Simulation summary

## Sn2GeSiO8 in Cmm2, neutral vacant oxygen site (site 3 of 4), 24-atom host supercell, chemical potentials taken from the elemental phases
PBE+D3(BJ) results
remark: doubtful: it includes the strain energy of another functional's geometry
energy of formation: 3.97 eV

## defect chalcopyrite cadmium gallium selenide, neutral vacant cadmium site, 35-atom host supercell, chemical potentials taken from the elemental phases
DFT-PBEsol results
energy of formation: 3.13 eV

## TiCo2Mn in Fm-3m, neutral vacant titanium site, 32-atom host supercell, chemical potentials taken from the elemental phases
PET-OMat-S (machine-learned potential) results
energy of formation: 3.29 eV

## GaAlN2 in C222, neutral vacant aluminum site, -1.5% biaxial strain in the (110) plane (cubic {100}), 32-atom supercell, referenced to the pure elements
DFT-PBEsol results
energy of formation: 9.42 eV

## LaGaSc2O6 in R3, neutral O interstitial, 40-atom cell, from the pure elements
MACE-MPA-0 (machine-learned potential) results
energy of formation: 0.88 eV

## PdNiSi2 in Pmn2_1, neutral vacant nickel site, 32-atom host supercell, chemical potentials taken from the elemental phases
DFT-PBEsol results
energy of formation: 2.04 eV

## MgCd2ZnO4 in Pm, neutral O vacancy (next to 3 Cd and 1 Mg), 32-atom cell, from the pure elements
SevenNet-0 (machine-learned potential) results
energy of formation: 3.25 eV

## zinc telluride (ZnTe), neutral zinc interstitial, Te-rich environment, 32 atoms per supercell
DFT (LDA) results
remark: doubtful: it includes the strain energy of another functional's geometry
energy of formation: 2.34 eV

## defect chalcopyrite cadmium indium telluride, neutral cadmium interstitial, 35-atom host supercell, chemical potentials taken from the elemental phases
PBE+D3(BJ) results
remark: doubtful
energy of formation: 1.12 eV

## Mo2SSe3 in P3m1, neutral sulfur interstitial, 24-atom host supercell, chemical potentials taken from the elemental phases
DFT (LDA) results
remark: doubtful: it includes the strain energy of another functional's geometry
energy of formation: 2.30 eV

## Ni2TlS2 in I4/mmm, neutral thallium-on-nickel antisite, 25-atom host supercell, chemical potentials taken from the elemental phases
DFT-PBEsol results
energy of formation: 2.29 eV

## Sn3Ge5 in P3m1, neutral tin-on-germanium antisite (site 3 of 5), Sn-rich environment, 32 atoms per supercell
optB86b-vdW results
remark: doubtful: it includes the strain energy of another functional's geometry
energy of formation: 0.24 eV

## rhombohedral antimony triselenide in R-3m, neutral copper interstitial defect, Sb-rich environment, 35 atoms per supercell
DFT (LDA) results
remark: doubtful
energy of formation: 0.95 eV

## Sb4Te5Se in P1, neutral Te vacancy (site 1 of 5), 30-atom cell, from the pure elements
MACE-MPA-0+D3(BJ) (machine-learned potential) results
energy of formation: 1.23 eV

## Cs2Rb2Cl3Br in Pmm2, neutral Li interstitial, under +0.8% of biaxial strain in the (100) plane ({110} on the underlying tetragonal axes), 32-atom cell, from the pure elements
MACE-MPA-0 (machine-learned potential) results
energy of formation: 0.25 eV

## HfNbCN in R3m, neutral N-on-C antisite, 28-atom cell, from the pure elements
DFT-PBEsol results
energy of formation: -1.50 eV